formula & space group & system & theory & lowest zone-center optical phonon frequency (negative if imaginary) [cm^-1] \\
\hline
CsNaCdSnS$_4$ & I$\bar{4}$, No. 82 & - & revPBE0+SOC & 54.21 \\
V2TaNbC4 & Pmmm & - & PBEsol & 87.49 \\
α-silver gallate & - & - & PBEsol & 83.86 \\
platinum diantimonide & Fm$\bar{3}$m, No. 225 & - & PBEsol & 113.1 \\
Hf$_2$PtS$_6$ & P$\bar{3}$m1, No. 164 & uniaxially strained by +2% along [11$\bar{2}$0] & rVV10 & 21.56 \\
B$_3$N$_2$P & I$\bar{4}$m2, No. 119 & - & LDA & 361.1 \\
InHBrI & R3m, No. 160 & with the lattice vectors of YHBrI & rVV10 & -223.3 \\
CaPdCu$_4$ & F$\bar{4}$3m, No. 216 & - & HISS & 82.38 \\